Calculations on LaNiGa [#14] (r²SCAN geometry, a < b < c setting) with PBEsol + Boltzmann transport with a constant relaxation time (remark: the same calculation in r2SCAN missed its lab check on Hall coefficients for a constant mean free path) yield an ordinary R_H at 295 K (low-field limit, directional average, negative if electron-like) of -0.323 ×10⁻¹⁰ m³/C.
Calculations on Sc(C2H5)I2 on Al/Sc-terminated Al3Sc(111) with rev-vdW-DF2 yield a minimum bond length from adsorbed-species scandium to surface aluminum of 2.80 Å, a shortest scandium-scandium bond from adsorbate to surface of 3.46 Å, a minimum bond length from adsorbed-species carbon to surface scandium of 2.53 Å, a minimum bond length from adsorbed-species hydrogen to surface scandium of 2.25 Å, a minimum bond length from adsorbed-species iodine to surface scandium of 2.93 Å and a d_max(Sc-C) within the adsorbate of 2.69 Å.
Calculations on an ordered monolayer of the thiol C7H8S (R-SH → RS* + ½ H2, R = benzyl) on bare W(110) surface with BEEF-vdW on rev-vdW-DF2 geometries (remark: this kind of calculation missed its lab check) yield a surface density that minimises the energy per adsorbed molecule (3.54, 4.04 and 4.72 compared) of 3.54 molecules/nm².
Calculations on a vacancy of O in wurtzite BeO [P63mc] (in its lowest form at each charge) with r2SCAN (remark: not checked against measurements) yield an E(2+/+) - E_VBM of 3.09 eV, a d(E_T − E_V)/dp, +2/+1 level of -24 meV/GPa and a pressure coefficient of E_C − ε(+2/+1) of 74 meV/GPa.
With harmonic transition-state theory on optB88-vdW//rev-vdW-DF2, we obtain for the reaction MoH(Cp)* → Mo(Cp)* + H* on Mo(110) (remark: the same calculation in rev-vdW-DF2 missed its lab check on barriers) a base-10 logarithm of the forward reaction rate constant in s⁻¹ at 200 °C of 9.4, a base-10 logarithm of the forward reaction rate constant in s⁻¹ at 300 °C of 10.1, a base-10 logarithm of the forward reaction rate constant in s⁻¹ at 400 °C of 10.5 and a base-10 logarithm of the per-site reverse rate constant in s⁻¹ at 300 °C and unit coverages of 10.7.
Calculations on the point defect Sb(B) in cubic boron arsenide (neutral charge state) with r²SCAN + T-matrix and Boltzmann transport (remark: this method missed its lab check; rough, as its electronic state depends on the k-points; rough, as an atom is too loosely held to be harmonic) yield a defect concentration n_d that lowers κ_L by 10% at 300 K of 4e+17 cm⁻³ and a defect concentration n_d that lowers κ_L by 50% at 300 K of 4e+18 cm⁻³.
Calculations on off-center substitutional Cl at the Si site in zirconium monosilicide (ZrSi) [#63] with r²SCAN + defect scattering theory (remark: not checked against measurements) yield a Δρ_0,avg/c in the dilute limit of 29.7 μΩ cm per at.%, an a-axis residual resistivity per atomic percent in the dilute limit of 32.9 μΩ cm per at.%, a dρ_0,b/dc (c → 0) of 30.2 μΩ cm per at.% and a residual resistivity increase per at.% of defects along [001], dilute limit of 26.1 μΩ cm per at.%.
With r2SCAN, we obtain for the P21/c monoclinic phase of ZrO2 with Lu dopants at 6.25% of cation sites and charge-neutralizing O vacancies at 1.56% of sites (ε_xx = ε_yy = 0% referred to the polar phase's (001) plane, this phase's own lowest-energy orientation, one SQS realization, Zr30Lu2O63) (remark: not checked against measurements) a min(a_pc, b_pc, c_pc) of 5.082 Å, a pseudocubic lattice parameter b_pc, with a_pc ≤ b_pc ≤ c_pc of 5.289 Å and a long-axis lattice parameter of the pseudocubic cell of 5.323 Å.
Calculations on threefold-coordinated Si atom bonded to two Si and one O, close to the Al2O3/Si(001) interface (0.6 Å into the Si from interface 1, the upper (001) face of Si against Al2O3, total charge 0, reaction: Si• + H2O → Si-OH + H) with RPBE (remark: one path at one site in one model; the released atom ends up bonded, not free; an end point may not be fully relaxed; not checked against measurements) yield an energy of the final state with respect to the neutral dangling bond plus free H2O of 0.18 eV.
With RPBE//r²SCAN+rVV10, we obtain for the removal of one surface atom as SiF3(g) on Si(111) bearing one H per top Si atom, following adsorption of 5.2 HF per nm² (lateral cell area of 1.15 nm²) (remark: not checked against measurements; a rebuilt layer, which a real surface needn't reach; an upper bound) a ΔE_rem (minimum over sites found, any ligands supplied by the surface) of 2.89 eV.
With RPBE//rev-vdW-DF2, we obtain for the reaction SiH4* + F* → SiH3* + HF* on Si-terminated NbSi2(10-12) an activation barrier with respect to the separately adsorbed reactants of 1.48 eV.
With r²SCAN-D4//ωB97X-D3(BJ), we obtain for the ZrCl3 + NC4H8 dissociation channel of the isolated ZrCl3(NC4H8) molecule (ligand: pyrrolidino) (remark: not checked against measurements) a bond dissociation energy (BDE) at 0 K of 3.64 eV.
With B2GP-PLYP-D3(BJ)//ωB97X-D3(BJ), we obtain for gaseous Ru(allyl)(CO) (name: (allyl)(carbonyl)ruthenium) (remark: not checked against measurements) an ionisation energy (vertical) of 7.76 eV and an IE_ad of 6.96 eV.
With r²SCAN+rVV10, we obtain for the P21/c monoclinic phase of ZrO2 with La dopants at 12.5% of cation sites and charge-neutralizing O vacancies at 3.12% of sites (ε_xx = ε_yy = -2% referred to the polar phase's (001) plane, this phase's own lowest-energy orientation, one SQS realization, Zr28La4O62) a mean Z* of La of 4.32 e, a mean Z* of Zr of 5.27 e and a mean Z* of O of -2.66 e.
With HSE06 on r²SCAN+rVV10 geometries, we obtain for antipolar orthorhombic (Pbca) HfO2 with uncompensated vacancies on 3.12% of the O sites (stress-free, Hf32O62 cell) (remark: not checked against measurements) an energy above the polar orthorhombic phase (Pca2_1) of -14.0 meV per formula unit.
Calculations on CH2CHC_ads → CH2CC_ads + H_ads on aluminum-terminated Al3Ti(110) with r²SCAN+rVV10//rev-vdW-DF2 (remark: not checked against measurements) yield a reaction energy at infinite separation of the adsorbed species of 0.50 eV.